Calculated properties

Task: estimate the r2SCAN meta-GGA result for HfNb3C4 (hafnium niobium carbide) [Cmmm].
Answer: shear elastic modulus 211 GPa, Young's modulus E 512 GPa, ν 0.21, density ρ 9.10 g/cm^3, bulk modulus −V(∂P/∂V) 296 GPa and universal anisotropy index A^U 0.14

Task: estimate the r2SCAN meta-GGA result for Sc2Zr5O13 (scandium zirconium oxide) [R3].
Answer: effective hole mass parallel to the ab plane 8.0 m_0 and effective hole mass along the crystallographic c axis 2.8 m_0

Q: What does r2SCAN meta-GGA give for Hf7As4 (hafnium arsenide) [C2/m]?
A: The net spin magnetisation including spin-orbit coupling is 0.56 μB per formula unit.

Q: What does r2SCAN meta-GGA give for the Mg-Ni-Ga compound Mg3Ni2Ga [Fd-3m]?
A: The density of electronic states at εF is 0.42 per eV per atom.

Q: What does r2SCAN+rVV10 shifted to the HSE06 gap give for Rb3Na3CaBr8 (rubidium sodium calcium bromide) [R-3m]?
A: The refractive index n (λ → ∞) is 1.65, the ε∞ is 2.71, the n(589 nm) is 1.67, the zero-frequency electronic birefringence Δn(0) is 0.008, the birefringence at a wavelength of 589 nm is 0.009 and the Abbe number is 37.

Q: What does r2SCAN meta-GGA give for La2PdPtSi4 (lanthanum palladium platinum silicide) [Amm2]?
A: The B0 is 118 GPa.

Task: estimate the HSE06 hybrid DFT result for TlAg2InTe4 (thallium silver indium telluride) [I-4].
Answer: calculated smallest direct band-gap energy Eg,dir 0.47 eV, calculated Eg^SOC 0.22 eV and calculated smallest direct gap including spin–orbit coupling (SOC) 0.22 eV

Task: estimate the r2SCAN+rVV10 result for the Sr-Ni compound Sr3Ni [Cmcm].
Answer: free-carrier plasma energy without interband screening 2.05 eV, minimum unscreened plasma energy over polarizations 1.66 eV, energy of the lowest-lying plasmon 5.78 eV, −ε1/ε2 at 633 nm 0.71, percentage of solar radiation absorbed by an opaque slab 38 % and light transmittance τv of a 10 nm layer 42 %